First-principles data

When Ir2SrB2 [Fddd, no. 70] is calculated with PBEsol, the density of states N(E) averaged over approximately EF ± 0.4 eV is 0.193 states/eV per atom.

When CdMgC3 [P2/c, no. 13] (2 + 2 superlattice) is calculated with r2SCAN, the onset of the high-absorption region (α ≥ 10/μm) is 1.771 eV, the reflectance at 589 nm is 33.07 %, the n at 589 nm is 3.536, the Im(ñ) at 589 nm is 0.747, the n at 193 nm is 1.732 and the Im(ñ) at 193 nm is 1.283.

When PtNiYB2C [Cmmm, no. 65] (2 + 2 superlattice) is calculated with MACE-MPA-0 (machine-learned potential), the bulk elastic modulus is 180 GPa.

We ran r2SCAN on CuAgRb2Te2 [P-6m2, no. 187] and found that its volume per atom is 33.0 Å3/atom.